Calculated properties

compound  case  method  closest bonding distance of adsorbate N to surface Mo [Å]  largest change in d(C–N) from the free to the adsorbed molecule [Å]  largest change in d(N–H) from the free to the adsorbed molecule [Å]  largest-magnitude change in C-C bond length on adsorption (signed) [Å]
(3-aminopropyl)triethoxysilane adsorbed on Mo(110), with half a layer of O in threefold hollows (2×1)  undissociated, 0.55 molecules/nm²  r2SCAN+rVV10  2.29  0.026  0.016  0.012